| compound | symmetry | case | functional | result |
|---|---|---|---|---|
| NpSi3 | P4/mmm | +0.8% biaxial strain in the (001) plane | PET-OMat-S (machine-learned potential) | E_strained − E_unstrained 1.147 meV/atom; mean in-plane stress (negative in compression) 1.419 GPa |
| BiBr3 | P2_1/c | uniaxial strain ε = +1% along [010] | rev-vdW-DF2 | unit-cell edge length a 6.826 Å; b-axis length 12.52 Å; length of lattice vector c 7.120 Å; mass density 5.216 g/cm³; average nearest-neighbor distance 2.893 Å; d_min(Bi–first shell) 2.891 Å |